Within PW91, FeS2Se2Ti2 [C2/m, No. 12] (remark: doubtful: it includes the strain energy of another functional's geometry) is found to have a formation energy per atom of -1.02 eV atom⁻¹.